DFT results

4H-SiC(0001) covered with H, reaction SiCl2(g) + H* → SiHCl2* (insertion in a surface bond) at a surface Si atom, 0.98 nm² supercell
functional: transition-state theory on RPBE//r2SCAN+rVV10
remark: not checked against measurements
log10 of the reaction rate per free site in s⁻¹ from the gas at 1 Torr and 1100 °C: -3.0
log10 of the reaction rate per free site in s⁻¹ from the gas at 1 Torr and 1350 °C: -2.2
log10 of the reaction rate per free site in s⁻¹ from the gas at 1 Torr and 1600 °C: -1.6

Si(111), with one H on each top Si atom, etch step (*Si)GeCl3 + HCl(g) → *SiH + GeCl4(g) (HCl breaking the last Ge-Si back bond), 1.15 nm² cell
functional: transition-state theory on HSE06-D3(BJ)//r2SCAN+rVV10
remark: r2SCAN+rVV10 missed its lab check on barriers
log10 of the reaction rate per free site in s⁻¹ from the gas phase at 1 Torr and 25 °C: -35.1
log10 of the reaction rate per free site in s⁻¹ from the gas phase at 1 Torr and 250 °C: -18.8
log10 of the reaction rate per free site in s⁻¹ from the gas phase at 1 Torr and 600 °C: -9.9
log₁₀ of the surface reaction rate constant k (s⁻¹) from the adsorbed state at 25 °C: -30.1
log₁₀ of the surface reaction rate constant k (s⁻¹) from the adsorbed state at 250 °C: -12.2
log₁₀ of the surface reaction rate constant k (s⁻¹) from the adsorbed state at 600 °C: -2.7